r2SCAN with spin–orbit coupling predicts that holes in the valence band of CsCl-type TlI (remark: The undoped crystal's own electrons and holes change the coefficient by 10 μV/K or more up to 10¹⁸ per cm³ at 900 K, and the second set's often at heavier doping and lower temperature too. Those values hang on the gap, and on giving electrons and holes the same relaxation time. r2SCAN usually makes a gap too narrow. HSE06 gives these bands a gap of 1.26 eV) has a Seebeck coefficient α for a doping density of 1e+18/cm³ at 600 K of 782 uV/K, a Seebeck coefficient α for a doping density of 1e+19/cm³ at 600 K of 584 uV/K, a Seebeck coefficient α for a doping density of 1e+20/cm³ at 600 K of 388 uV/K and a Seebeck coefficient α for a doping density of 1e+21/cm³ at 600 K of 197 uV/K.

r2SCAN predicts that alpha-V<sub>3</sub>S (at 300 K) (remark: metallic, and in good metals electrons carry most of the heat; the lattice part leaves out scattering by electrons, so may be too high) has an electronic heat conductivity λ<sub>e</sub> at 300 K by the Wiedemann–Franz–Lorenz law of 3.9 W/(m K), a lattice thermal conductivity κ<sub>L</sub> in the a direction of 9.9 W/(m K), a κ<sub>L</sub> along b of 9.9 W/(m K) and a κ<sub>ph</sub> ∥ c of 12 W/(m K).